Computed values

## RhSi [Pnma], randomly placed Rh atoms on Si sites, 6.0 per 100 lattice sites, or 12% of the Si sites
PBEsol results
remark: many defects may have changed form on relaxing; a cell changed shape, which a film might not allow
typical spacing from one silicon atom to the closest other silicon atom: 2.66 angstrom
typical shortest Si–Rh distance for each Si atom: 2.37 angstrom
typical spacing from one rhodium atom to the closest other rhodium atom: 2.74 angstrom

## ditungsten nitride [I4_1/amd], Si randomly substituted for W, 6.2 per 100 lattice sites, or 9% of the W sites
PBEsol results
remark: many defects may have changed form on relaxing
typical spacing from one silicon atom to the closest other silicon atom: 3.15 angstrom
typical shortest Si–N distance for each Si atom: 1.86 angstrom
typical shortest Si–W distance for each Si atom: 2.49 angstrom
typical spacing from one nitrogen atom to the closest other nitrogen atom: 2.76 angstrom
typical shortest N–W distance for each N atom: 2.09 angstrom
typical spacing from one tungsten atom to the closest other tungsten atom: 2.72 angstrom

## WC [P-6m2], randomly placed Si atoms on W sites, 11.8 per 100 lattice sites, or 24% of the W sites
PBEsol results
remark: some light atoms bonded to each other
typical spacing from one silicon atom to the closest other silicon atom: 2.86 angstrom
typical shortest Si–W distance for each Si atom: 2.66 angstrom
typical shortest Si–C distance for each Si atom: 1.97 angstrom
typical spacing from one tungsten atom to the closest other tungsten atom: 2.81 angstrom
typical shortest W–C distance for each W atom: 2.14 angstrom
typical spacing from one carbon atom to the closest other carbon atom: 2.76 angstrom

## pentatitanium trisilicide [P6_3/mcm], site-exchange disorder, long-range order parameter 0.76, where 1 is ordered and 0 random
PBEsol results
typical spacing from one silicon atom to the closest other silicon atom: 2.71 angstrom
typical shortest Si–Ti distance for each Si atom: 2.54 angstrom
typical spacing from one titanium atom to the closest other titanium atom: 2.66 angstrom